## m-HfO2(001) on a-SiO2, Hf atom (bonded to 7 O at 2.05 to 2.27 Å; 2.6 Å from the defect's centre; 1.0 Å into the monoclinic HfO2 from the interface) at an O vacancy with added 2 H (charge +4; 0.9 Å into the amorphous SiO2 from the interface) in a stack
PBEsol ΔSCF on HSE06 geometries results
remark: atoms' shifts narrowly missed their lab check; one small model of the interface; includes a wider rearrangement of the stack; atoms move off their sites; the passivant doesn't stay bonded at the defect; the defect has rebonded away from its first site; the frozen core made Hf's shifts 21% too large in test molecules
Hf 4f core-level shift (CLS) referenced to the same atom in the defect-free cell: 0.90 eV
initial-state contribution to the Hf 4f core-level shift relative to the same atom without the defect: 0.90 eV
Hf 4f ΔBE, final-state part (with defect minus without, same atom): 0.00 eV

## TaN (P-6m2), nickel-on-tantalum substitution (Ni_Ta)
r2SCAN results
q_Bader(Ni): 0.36 e
local magnetic moment on Ni: 0.3 μ_B
Ω_rel: -2.6 Å^3
minimum Ni-N distance: 2.15 angstrom
minimum Ni-Ta distance: 2.60 angstrom

## few-layer WSe2 (N = 4) stacked as AbA–BaB–AcA–CaC, sites lettered from the bottom, anions in capitals
HSE06 on r²SCAN+rVV10 geometries results
remark: not checked against measurements
Γ-point valence band edge referenced to the upper vacuum level: -5.279 eV
proportion of the valence-band-edge state localised in layer 1 from the bottom: 7 %
proportion of the valence-band-edge state localised in layer 2 from the bottom: 34 %
proportion of the valence-band-edge state localised in layer 3 from the bottom: 46 %
proportion of the valence-band-edge state localised in layer 4 from the bottom: 14 %
CB edge position (0.53 of the way from the zone centre to K) vs. top vacuum level: -3.622 eV

## Pt(111) + 1.2 I/nm² (adsorbed on the bare surface), 0.80 nm² cell
r²SCAN+rVV10 results
remark: r2SCAN+rVV10's magnetism here may be an artefact; this method missed its lab check on level shifts
E_vac − E_F: 5.16 eV
work-function difference, modified minus unmodified surface: -0.64 eV

## gaseous SiH2Et, name: ethyldihydridosilicon
binary-encounter-Bethe (BEB) theory on Hartree-Fock orbitals with an ωB97M-V threshold results
remark: not checked against measurements
peak electron-impact total ionization cross section (TICS): 9.81 Å²
electron energy at the ionization cross section maximum: 66 eV

## quartz (SiO2) (P3221), copper-on-silicon substitution (Cu_Si), charge -1, spin 1, about C2 symmetry, nucleus: O with 1 Si at 1.58 Å and 1 Cu at 1.81 Å, 1.81 Å from the atom with the most spin, mean of 2 alike
r²SCAN on HSE06 geometries results
remark: in a test radical the isotropic part was over 25% off the all-electron value
¹⁷O A_iso: -19.6 MHz
b(¹⁷O) in A∥ = a + 2b: -10.4 MHz

## amorphous Ga-Zn oxide (Ga:Zn = 1:5), O atom (bonded to 1 Ga and 3 Zn; 3.86 Å from the defect) at an O vacancy (charge +2; the missing O was bonded to 1 Ga and 2 Zn; nearest metals Zn at 2.3 Å, Zn at 2.6 Å, Zn at 2.7 Å, Zn at 2.7 Å and Ga at 3.1 Å)
r2SCAN results
remark: such values missed their lab check; a learned potential made the glass; includes a lasting rearrangement of the glass
nuclear quadrupole coupling constant C_Q of ¹⁷O: -2.70 MHz
quadrupolar asymmetry: 0.21

## CH3CNHCH* → CH3CNHC* + H* on Ru(0001)
optB88-vdW//rev-vdW-DF2 results
remark: the same calculation in rev-vdW-DF2 missed its lab check
activation energy (E_a) relative to the adsorbed reactant state: 0.59 eV

## dissociative electron ionisation of isolated (SiCl3)2O (products: SiCl3O, SiCl3⁺, 2 e⁻), parent molecule: hexachlorodisiloxane
PBE0-D3(BJ)//ωB97X-D3(BJ) results
remark: not checked against measurements
thermochemical threshold E_th(0 K): 13.59 eV

## transition state in the aqueous cleavage of the Si-O bond of Si(CH3)3-OSiH3 (a cluster model of a low-k organosilicate) by HF2⁻ with NH4⁺, 3 further explicit waters, etchant at 1 mol/L, its parts already together, direct path with no adduct; at this point: Si-F forms, Si-O breaks and H transfer
ωB97M-V/SMD//B3LYP-D4 results
Si-O Wiberg bond order (bond to the leaving group): 0.35
IAO charge on the central Si atom: 1.52 e
leaving O atom charge (IAO): -0.92 e
forming-bond Si–F Wiberg index: 0.35

## wurtzite GaN, ruthenium-on-gallium substitution (Ru_Ga), charge +1, no free-carrier scattering, 1e20 defects/cm³
r²SCAN + T-matrix and Boltzmann transport results
remark: this method missed its lab check on dopants that give free carriers; the defect's scattering is probably a little low
mean phonon-defect scattering rate τ⁻¹ at a frequency of 1 THz: 0.033 ns⁻¹
mean phonon-defect scattering rate τ⁻¹ at a frequency of 1.5 THz: 0.21 ns⁻¹
mean phonon-defect scattering rate τ⁻¹ at a frequency of 2 THz: 0.97 ns⁻¹
mean phonon-defect scattering rate τ⁻¹ at a frequency of 3 THz: 36 ns⁻¹
mean phonon-defect scattering rate τ⁻¹ at a frequency of 4 THz: 75 ns⁻¹
mean phonon-defect scattering rate τ⁻¹ at a frequency of 6 THz: 37 ns⁻¹

## [MoO3(C9H6NO)(OH)]²⁻ anion in water, distorted octahedral, singlet, ligand bound by 1 phenolic O and 1 ring N; ligand, in any protonation state: 8-hydroxyquinolinate
ωB97M-V/SMD//B3LYP-D4 with no outer waters results
E_HOMO: -7.550 eV
orbital energy of the possibly diffuse LUMO: 0.409 eV
continuum solvation energy: -885.7 kJ/mol
μ about the COM: 21.09 D